| compound | space group | functional | result |
|---|---|---|---|
| In4AuPdNa2 | #38 | r²SCAN | Re εr at 633 nm wavelength -10; imaginary part of the relative permittivity at 633 nm 19 |
| GaInCa2 | #123 | r²SCAN | cell volume per atom 26.2 Å³ per atom |
| ScMoMn4 | F-43m | r²SCAN | unscreened Drude plasma energy 1.74 eV; lowest plasmon frequency 15.76 eV; percentage of solar radiation absorbed by an opaque slab 43 %; VLT (10 nm film) 18 %; mean imaginary part of the interband dielectric function from 800 to 2500 nm 39 |
| Al2Ir2CoFeHf2 | #115 | r²SCAN | g(EF) 0.13 per eV per atom |
| Ir2RhMg8 | #71 | r²SCAN | absorption cross section per unit volume of a small sphere in water from 400 to 700 nm 20 μm²/μm³; absorption cross section per unit volume of a small sphere in water from 700 to 1350 nm 5.6 μm²/μm³ |
| Hg3SrNa4F12 | #204 | r²SCAN | cell volume per atom 14.1 Å³ per atom |
| AuRb4Br3 | #65 | r2SCAN+rVV10 | conduction-band effective mass 0.85 mₑ |
| Mn3CdCl8 | #166 | r2SCAN+U+rVV10 | conduction-band density-of-states effective mass 0.66 mₑ; effective density of states in the conduction band at 300 K 1.3e+19 cm⁻³; energy distance to the next-lowest conduction band with the same spin orientation 0.32 eV; hole effective mass 3.8 mₑ; m*_DOS,h 7.1 mₑ; Nv at 300 K 4.8e+20 cm⁻³ |
| MgZr2Ni | P4mm | r²SCAN | minimum zirconium–nickel bond distance d_min 2.69 angstrom; minimum magnesium–nickel bond distance d_min 2.76 angstrom; distance between nearest zirconium atoms 3.13 angstrom |
| MoW2Nb8 | #12 | r²SCAN | reflectivity at 450 nm 57 %; reflectivity at 550 nm 58 %; reflectivity at 633 nm 60 %; reflectivity at 650 nm 61 % |
| Ga3RuLa | #221 | r²SCAN | CIELAB lightness L* 70; CIE a* 5; CIELAB yellow-blue coordinate b* -8; chroma C* 9 |
| Eu2FeN3 | P-1 | HSE | computed band gap Eg 0.00 eV |